Calculated properties

## orthorhombic CsHoCdTe$_3$ (Cmcm), In$_{Cd}$ defect
DD-RSH-CAM results
remark: 4f levels left out
(−/+) defect level above the top of the valence band: 1.99 eV
(−/+) defect level below the bottom of the conduction band: 0.56 eV

## orthorhombic Mg$_2$SnGeN$_4$ (Pmn2$_1$), C$_{N}$ defect, site 4b at 0.23 0.82 0.11
DD-RSH-CAM results
(2+/3+) defect level above the top of the valence band: 0.66 eV
(2+/3+) defect level below the bottom of the conduction band: 2.63 eV
(−/0) defect level above the top of the valence band: 2.32 eV
(−/0) defect level below the bottom of the conduction band: 0.97 eV